The reaction C4H7O* + H2O → butanal + OH* at a full inhibitor layer of butanal (bound by butanal → C4H7O* + ½ H2; 5.9 per nm²) on clean Mo(110) surface (surface cell area 1.54 nm²) was studied in r2SCAN+rVV10 (remark: this method missed its lab check on layers' densities and losses; the reference surface relaxed to a lower form), where its reaction energy (from the separated reactants to the adsorbed products) equals -0.67 eV, its reaction energy (from the separated reactants to the separated products) equals 0.09 eV, its reaction energy (from the separated reactants to the separated products, with the surface annealed) equals -0.05 eV and its desorption energy of the gaseous product equals 0.75 eV.

surface-bound SiH2Cl2 on silicon-terminated tetragonal WSi2(112) was studied in r2SCAN+rVV10//rev-vdW-DF2 (remark: the same calculation in rev-vdW-DF2 missed its lab check), where its adsorption energy (negative if bound) equals -0.39 eV and its formation energy (against HCl(g), SiH4(g) and H2(g)) equals -2.05 eV.

Within DFT-r2SCAN, an In atom (bonded to 6 O; 3.88 Å from the defect) at an O vacancy (charge 0; the missing O was bonded to 1 In and 2 Ga; nearest metals Ga at 2.0 Å, In at 2.0 Å, Ga at 2.7 Å, Ga at 3.2 Å and In at 3.5 Å) in amorphous indium-gallium oxide (3:1 In:Ga) (remark: such values missed their lab check, which had only other elements; a learned potential made the glass; the sign means little, as η is near 1) is found to have a quadrupole coupling C_Q of ¹¹⁵In of -183 MHz and a field-gradient asymmetry η of 0.90.

Within DFT-r2SCAN, a magnesium-vacancy complex in hcp Ru (ground-state configuration along the migration path) (remark: a rival form or path lies close; the same calculation in PBEsol missed its lab check) is found to have a lowest principal value of the elastic dipole (positive if it expands the crystal) of -4.7 eV, a middle principal value of the elastic dipole (positive if it expands the crystal) of -3.7 eV and a highest principal value of the elastic dipole (positive if it expands the crystal) of 0.4 eV.

the gas-phase reaction Hf(NEtMe)4 → Hf(NEtMe)3 + NEtMe was studied in a collision-limit estimate on ωB97M(2)//PBE0-D3(BJ) (remark: not checked against measurements), where its log10 of an upper bound on the high-pressure rate constant in s⁻¹ (200 °C) equals -23.4, its log10 of an upper bound on the high-pressure rate constant in s⁻¹ (300 °C) equals -15.7 and its log10 of an upper bound on the high-pressure rate constant in s⁻¹ (400 °C) equals -10.3.

A surface Ir atom (bonded to H and 9 Ir, and to C of the adsorbate; 1.2 Å below the adsorbate-free surface's top heavy atom) beside intact adsorbed CH2 on Ir(111) with one fcc-bound O atom per four top-layer Ir atoms (2×2 periodicity) (coverage 0.98 × 10¹⁴ cm⁻²) was studied in RPBE ΔSCF on r2SCAN+rVV10 geometries (remark: partly dissociated, with a bond stretched by over 18%; at best metastable, as a reacted form is lower), where its core-level Ir 4f7/2 binding energy (from the Fermi level, calibrated to one measured line) equals 60.56 eV and its core-level Ir 4f7/2 binding-energy shift (relative to the substrate's own line) equals -0.25 eV.

Within PW6B95-D3(BJ)//ωB97X-D3(BJ), the gas-phase ligand exchange ZrF4 + SiH2Cl2 → ZrClF3 + SiH2ClF (remark: not checked against measurements) is found to have a reaction enthalpy at 298 K of -22.3 kJ/mol.

Er-doped polar orthorhombic Hf0.5Zr0.5O2 (Pca2₁) with Er on 12.5% of cation sites and charge-compensating vacancies on 3.12% of O sites (fully relaxed Hf14Zr14Er4O62 supercell, one special quasi-random structure) was studied in DFT-r2SCAN (remark: not checked against measurements), where its Hill bulk modulus equals 203 GPa and its Hill shear modulus equals 90 GPa.

Interstitial Na at the coherent twin boundary on (111) in ZnSe in F-43m (a rotation twin, charge +1) was studied in DFT-r2SCAN, where its Bader charge of Na (on the lowest site in the fault) equals 0.82 e, its distance from Na to its nearest atom (on the lowest site in the fault) equals 2.746 Å, its Bader charge of Na (far from the fault) equals 0.81 e and its distance from Na to its nearest atom (far from the fault) equals 2.688 Å.

an N dangling bond (backed by two Si) near the interface of nitrided SiO2 on Si0.75Ge0.25(110) strained to Si (0.3 Å into the amorphous SiO2 from interface 2, total charge +1, reaction: N-H → bare N + H in a nearby bond) was studied in HSE06 + transition-state theory with a kT/h prefactor (remark: one path at one site in one model; the atom ends bonded to another, not bare; the bonds that change differ from those named; a carrier stays in the bands, so the reacting atoms have another charge; not checked against measurements), where its log10 of the zero-point-corrected reverse rate per second (at 125 °C) equals -17.8 and its log10 of the zero-point-corrected reverse rate per second (at 400 °C) equals -5.0.

Within DFT (LDA), t-phase (P42/nmc) Hf0.5Zr0.5O2 with Al and Ti dopants on 12.5% and 6.25% of the cation sites and compensating vacancies on 3.12% of the O sublattice (fully relaxed Hf13Zr13Al4Ti2O62 supercell, one special quasi-random structure) (remark: the same calculation in r2SCAN+rVV10 missed its lab check; a more distorted form of the stress-free polar phase is lower) is found to have an energy relative to the polar Pca21 phase of -47.6 meV per formula unit.

a metal-ferroelectric-metal stack of (001)-oriented P4mm BaTiO3 and Pd(001) electrodes at zero bias (17 cation planes thick, ending in TiO2, fcc Pd strained to fit the film, abrupt single-domain model, planes counted from the interface that the polarization points away from) was studied in r2SCAN+rVV10 (remark: not checked against measurements), where its density of states at the Fermi level in cation plane 1 equals 0.13 per eV per cation, its density of states at the Fermi level in cation plane 2 equals 0.012 per eV per cation, its density of states at the Fermi level in cation plane 3 equals 0.013 per eV per cation, its density of states at the Fermi level in cation plane 4 equals 0.00030 per eV per cation, its density of states at the Fermi level in cation plane 5 equals 0.0011 per eV per cation and its density of states at the Fermi level in cation plane 6 equals 1.6e-05 per eV per cation.

Within RPBE, V_Si on the Si-terminated (112) surface of ThSi2-type LaSi2 (lowest-energy termination, no surface reconstruction) (remark: the same calculation in r2SCAN missed its lab check on pure metals' adatoms; a lower path may exist; this ideal face wouldn't be stable in equilibrium) is found to have a migration barrier (along [-110]) of 3.10 eV and an activation energy of diffusion, formation plus migration (along [-110], stoichiometric crystal at 300 °C) of 3.96 eV.

Within transition-state theory on r2SCAN+rVV10, the reaction MoCp2H2 → MoH(C5H5)2* + H* (MoCp2H2 = bis(cyclopentadienyl)dihydridomolybdenum) at a full inhibitor layer of butanethiol (bound by BuSH → C4H9* + S* + ½ H2; 2.7 per nm²), less one molecule per cell, on clean W(110) surface (1.48 nm² surface unit cell, gas-phase pressure of 10 Pa) (remark: not checked against measurements; assumes that the H is carried off; the inhibitors move aside, over an unknown barrier; with estimated vibrations) is found to have a log10 of the net rate per site in s⁻¹, ignoring competing reactions (150 °C) of 4.2, a log10 of the net rate per site in s⁻¹, ignoring competing reactions (250 °C) of 4.2 and a log10 of the net rate per site in s⁻¹, ignoring competing reactions (350 °C) of 4.1.

Within RPBE, Cl on Si's site in Mo3Si in Pm-3n (remark: not checked against measurements) is found to have a formation energy relative to that of Cl's most stable site (extreme Mo-rich limit, where a native defect costs no energy) of 0.00 eV, a formation energy relative to that of Cl's most stable site (extreme Si-rich limit, where a native defect costs no energy) of 2.32 eV and a formation energy relative to that of Cl's most stable site (chemical potentials midway between their two extremes) of 0.59 eV.

wurtzite AlN co-doped with Mg (16.7% of cation sites) and Ti (16.7% of cation sites) ((0001) film, equibiaxial strain -3%, one SQS realization (Al32Mg8Ti8N48), single polarization domain) was studied in r2SCAN+rVV10 (remark: not checked against measurements), where its piezoelectric constant e33 equals 1.10 C/m², its piezoelectric constant e31 equals -0.72 C/m², its piezoelectric constant e15 equals -0.45 C/m² and its piezoelectric constant e31,f of a clamped film equals -1.12 C/m².

Within transition-state theory on rev-vdW-DF2//r2SCAN+rVV10, the reaction C6H11O* + H2O → C6H12O + OH* at a full inhibitor layer of 3-hexyne (bound by hexyne + H* → C6H11*; 2.5 per nm²) on amorphous HfO2 film surface with an areal OH density of 6.7/nm² (1.19 nm² surface unit cell, gas-phase pressure of 10 Pa) (remark: r2SCAN+rVV10 missed its lab check on layers' densities and losses; one patch of a glass that a learned potential made) is found to have a log10 of the net rate per site in s⁻¹, ignoring competing reactions (150 °C) of 1.4, a log10 of the net rate per site in s⁻¹, ignoring competing reactions (250 °C) of 1.6, a log10 of the net rate per site in s⁻¹, ignoring competing reactions (350 °C) of 1.5 and a log10 of the net rate per site in s⁻¹, ignoring competing reactions (450 °C) of 1.4.

A Zn atom (bonded to 4 O; 2.50 Å from the defect) at interstitial H (charge +1; as a hydroxyl; nearest metals Zn at 2.5 Å, Zn at 2.6 Å, In at 2.7 Å, In at 2.8 Å and Ga at 2.9 Å) in amorphous In-Ga-Zn oxide (In:Ga:Zn = 1:1:2) was studied in HSE06 on r2SCAN geometries (remark: such values missed their lab check; a learned potential made the glass; includes a lasting rearrangement of the glass), where its quadrupole coupling C_Q of ⁶⁷Zn equals -21.9 MHz.

a single Hf atom on free-standing graphene with a double vacancy in its 555-777 reconstruction was studied in r2SCAN+rVV10 (remark: this method missed its lab check), where its binding energy (at its deepest site, against the free atom, positive if bound) equals 4.05 eV, its energy relative to the free atom (at the transition state for passing through) equals -0.58 eV, its energy relative to bulk Hf (at its deepest site) equals 2.64 eV, its energy relative to bulk Hf (at the transition state for passing through) equals 6.11 eV, its energy relative to an adatom on the pristine sheet (at its deepest site) equals -2.41 eV and its energy relative to an adatom on the pristine sheet (at the transition state for passing through) equals 1.06 eV.

The reaction GeH4 → GeH3* + H* (opening one of the surface's Si-Ge bonds) on Si0.5Ge0.5(100)-(2×1) with the dangling bond of each dimer atom saturated by one H (1.22 nm² surface unit cell, gas-phase pressure of 10 Pa) was studied in transition-state theory on r2SCAN+rVV10 (remark: this method missed its lab check on sticking probabilities; one random arrangement of the alloy; with estimated vibrations), where its log10 of the prefactor of the reaction from the adsorbed state in s⁻¹ (250 °C) equals 12.5 and its log10 of the rate constant of the reaction from the adsorbed state in s⁻¹ (250 °C) equals -7.5.

tetragonal Hf0.5Zr0.5O2 in P42/nmc with V at 12.5% of the cation sites and cation vacancies at 3.12% of the cation sites for charge neutrality (fully relaxed Zr14Hf13V4O64 supercell, one special quasi-random structure) was studied in r2SCAN+rVV10 (remark: the tetragonal cell is distorted, and is tetragonal only on average), where its effective coordination number of O equals 2.8 and its mean bond length of O equals 2.040 Å.

the gas-phase reaction RuCp2 + Si(OH)3(Si(OH)3) → Ru(Si(OH)3)Cp + Si(OH)3(cyclo[CHCHCHCHCH]) (second reactant: a molecular model of an oxygen vacancy, which is an Si-Si bond; surface modeled: silica) was studied in ωB97M-V//ωB97X-D3(BJ), where its Eckart tunneling factor at the highest transition state (100 °C) equals 1, its Eckart tunneling factor at the highest transition state (200 °C) equals 1, its Eckart tunneling factor at the highest transition state (300 °C) equals 1 and its Eckart tunneling factor at the highest transition state (400 °C) equals 1.

the aqueous half-reaction [Ce(C2H4O2)(OH)(H2O)7]³⁺ + e⁻ ⇌ [Ce(C2H3O2)(H2O)7]²⁺ + H2O (ligand, in any protonation state: acetate) was studied in ωB97M-V/SMD//B3LYP-D4 with 12 explicit outer waters (remark: the method's mean absolute error on like measurements is 0.19 V), where its standard reduction potential vs SHE equals 1.96 V.

CH3NH2(ads) → CH3NH(ads) + H(ads) on hexagonal MoSi2(10-11) (Si termination) was studied in r2SCAN+rVV10//rev-vdW-DF2 (remark: the same calculation in rev-vdW-DF2 missed its lab check), where its activation barrier from the adsorbed reactant equals 0.99 eV and its energy of the transition state relative to the gas-phase reactant equals -0.45 eV.